First-principles data

When the gas-phase ion-pair formation e⁻ + Bi(vinyl)3 → Bi(vinyl)2⁺ + C2H3⁻ + e⁻ is calculated with r²SCAN-D4//ωB97X-D3(BJ) (remark: not checked against measurements), the thermochemical threshold at 0 K is 8.71 eV.
We ran B2GP-PLYP-D3(BJ)//ωB97X-D3(BJ) on the gas-phase DEA reaction MoF2Cl4 + e⁻ → MoF2Cl3⁻ + Cl (remark: not checked against measurements) and found that its thermochemical threshold at 0 K is -2.12 eV.
When the gas-phase dissociative ionization e⁻ + GaMe(SiMe3) → GaMe⁺ + SiMe3 + 2 e⁻ is calculated with ωB97M-V//ωB97X-D3(BJ) (remark: not checked against measurements), the thermochemical threshold at 0 K is 9.04 eV.
We ran PBE0-D3(BJ)//ωB97X-D3(BJ) on the gas-phase dissociative electron attachment e⁻ + Ge(OH)(OiPr) → Ge(OH) + OiPr⁻ (remark: not checked against measurements) and found that its thermochemical threshold at 0 K is 2.26 eV.
When dissociative ionization of gaseous InH(NH2)2 by electron impact to give InH(NH2) + NH2⁺ + 2 e⁻ is calculated with B2GP-PLYP-D3(BJ)//ωB97X-D3(BJ) (remark: not checked against measurements), the thermochemical threshold at 0 K is 14.22 eV.
We ran ωB97M-V//ωB97X-D3(BJ) on the gas-phase dissociative electron attachment e⁻ + GaMe(NMe2) → GaMe + NMe2⁻ (remark: not checked against measurements) and found that its thermochemical threshold at 0 K is 0.99 eV.
We ran B2GP-PLYP-D3(BJ)//ωB97X-D3(BJ) on the gas-phase dissociative ionization e⁻ + MnBr(CO)4 → Mn(CO)4⁺ + Br + 2 e⁻ (remark: not checked against measurements; a ground state's spin is unsure) and found that its thermochemical threshold at 0 K is 11.23 eV.
We ran B2GP-PLYP-D3(BJ)//ωB97X-D3(BJ) on the gas-phase dissociative ionization e⁻ + ZnMe(CF3) → ZnMe + CF3⁺ + 2 e⁻ (remark: not checked against measurements) and found that its thermochemical threshold at 0 K is 12.21 eV.
We ran CCSD(T)//ωB97X-D3(BJ) on the CHF2CH2 + H⁻ channel of DEA to gaseous CH3CHF2 (parent molecule: 1,1-difluoroethane) (remark: not checked against measurements) and found that its thermochemical threshold at 0 K is 3.73 eV.
When the gas-phase dissociative ionization e⁻ + RuCpMe(CO) → RuMe(CO) + Cp⁺ + 2 e⁻ is calculated with ωB97M-V//ωB97X-D3(BJ) (remark: not checked against measurements), the thermochemical threshold at 0 K is 12.09 eV.
When the ZnCl + Cl⁻ channel of DEA to gaseous ZnCl2 is calculated with CCSD(T)//ωB97X-D3(BJ) (remark: not checked against measurements), the thermochemical threshold at 0 K is 0.95 eV.
When the gas-phase dissociative ionization e⁻ + Mo(allyl)3 → Mo(allyl)2 + allyl⁺ + 2 e⁻ is calculated with B2GP-PLYP-D3(BJ)//ωB97X-D3(BJ) (remark: not checked against measurements; a ground state's spin is unsure), the thermochemical threshold at 0 K is 10.78 eV.
When the gas-phase EI fragmentation (CF3CO)2O + e⁻ → [CF3C(O)OC(O)CF2]⁺ (rearrangement ion) + F + 2e⁻ (parent molecule: trifluoroacetic anhydride) is calculated with r²SCAN-D4//ωB97X-D3(BJ), the thermochemical threshold at 0 K is 12.88 eV.
When the gas-phase dissociative electron attachment e⁻ + TaCl4(OtBu) → TaCl4⁻ + OtBu is calculated with ωB97M-V//ωB97X-D3(BJ) (remark: not checked against measurements; a ground state's spin is unsure), the thermochemical threshold at 0 K is 2.29 eV.
When gas-phase dissociative attachment (e + Pb(OH)2 → OH⁻ + Pb(OH)) is calculated with ωB97M-V//ωB97X-D3(BJ) (remark: not checked against measurements), the thermochemical threshold at 0 K is 1.66 eV.
We ran r²SCAN-D4//ωB97X-D3(BJ) on the gas-phase ion-pair formation e⁻ + InMe(dmae) → InMe⁻ + dmae⁺ (rearranged) + e⁻ (dmae: 2-dimethylaminoethoxo) (remark: not checked against measurements) and found that its thermochemical threshold at 0 K is 7.18 eV.
We ran CCSD(T)//ωB97X-D3(BJ) on the gas-phase ion-pair formation e⁻ + SeMe(NHMe) → Se(NHMe)⁺ + CH3⁻ + e⁻ (remark: not checked against measurements) and found that its thermochemical threshold at 0 K is 10.19 eV.
We ran PBE0-D3(BJ)//ωB97X-D3(BJ) on electron-induced heterolytic cleavage of gas-phase MnF into the Mn cation and the F anion (remark: not checked against measurements) and found that its thermochemical threshold at 0 K is 8.64 eV.
When the gas-phase ion-pair formation e⁻ + Fe(C2H4)(CO)4 → Fe(CO)4⁻ + C2H4⁺ + e⁻ is calculated with ωB97M-V//ωB97X-D3(BJ) (remark: not checked against measurements; the double hybrid and the other functionals disagree), the thermochemical threshold at 0 K is 9.42 eV.
We ran PBE0-D3(BJ)//ωB97X-D3(BJ) on GaCl⁻ formation through loss of neutral OH in DEA to gaseous GaCl(OH) (remark: not checked against measurements) and found that its thermochemical threshold at 0 K is 1.77 eV.
We ran PBE0-D3(BJ)//ωB97X-D3(BJ) on the pyridine-loss channel leading to InH3⁻ in gas-phase DEA to InH3·py (py: pyridine) (remark: not checked against measurements) and found that its thermochemical threshold at 0 K is 0.23 eV.
We ran PBE0-D3(BJ)//ωB97X-D3(BJ) on the gas-phase dissociative electron attachment e⁻ + AlHEt2 → AlHEt⁻ + C2H5 (remark: not checked against measurements) and found that its thermochemical threshold at 0 K is 2.17 eV.
We ran ωB97M-V//ωB97X-D3(BJ) on the gas-phase dissociative electron attachment e⁻ + InCl3(PMe3) → InCl2(PMe3) + Cl⁻ (remark: not checked against measurements) and found that its thermochemical threshold at 0 K is 0.48 eV.
We ran CCSD(T)//ωB97X-D3(BJ) on F⁻ formation from gaseous HfF3(OH) by electron-induced ion-pair dissociation, leaving HfF2(OH)⁺ (remark: not checked against measurements) and found that its thermochemical threshold at 0 K is 11.06 eV.
We ran B2GP-PLYP-D3(BJ)//ωB97X-D3(BJ) on the gas-phase ion-pair formation e⁻ + Hf(NMe2)3(OMe) → Hf(NMe2)3⁺ + OCH3⁻ + e⁻ (remark: not checked against measurements) and found that its thermochemical threshold at 0 K is 9.03 eV.
We ran ωB97M-V//ωB97X-D3(BJ) on the gas-phase ion-pair formation e⁻ + HfCl3(acac) → HfCl3⁺ + acac⁻ + e⁻ (acac: acetylacetonato) (remark: not checked against measurements) and found that its thermochemical threshold at 0 K is 10.65 eV.
When the gas-phase ion-pair formation e⁻ + FeCp(CO) → Fe(CO)⁺ + Cp⁻ + e⁻ is calculated with ωB97M-V//ωB97X-D3(BJ) (remark: not checked against measurements), the thermochemical threshold at 0 K is 8.64 eV.
When the SnF2 + O⁻ channel of DEA to gaseous SnOF2 is calculated with CCSD(T)//ωB97X-D3(BJ) (remark: not checked against measurements), the thermochemical threshold at 0 K is 0.62 eV.
When the SiH2I + Cl⁻ channel of DEA to gaseous SiH2ClI is calculated with r²SCAN-D4//ωB97X-D3(BJ) (remark: not checked against measurements), the thermochemical threshold at 0 K is 0.89 eV.
We ran PBE0-D3(BJ)//ωB97X-D3(BJ) on the gas-phase dissociative electron attachment e⁻ + CHClI2 → CHI2 + Cl⁻ (remark: not checked against measurements) and found that its thermochemical threshold at 0 K is -0.47 eV.
We ran B2GP-PLYP-D3(BJ)//ωB97X-D3(BJ) on the gas-phase EI fragmentation SO2Br2 + e⁻ → [SO2Br]⁺ (rearrangement ion) + Br + 2e⁻ (remark: not checked against measurements) and found that its thermochemical threshold at 0 K is 11.51 eV.
We ran r²SCAN-D4//ωB97X-D3(BJ) on F⁻ formation from gaseous CF3CH=CHF by electron-induced ion-pair dissociation, leaving CHFCHCF2⁺ (parent molecule: (E)-1,3,3,3-tetrafluoropropene) (remark: not checked against measurements) and found that its thermochemical threshold at 0 K is 9.06 eV.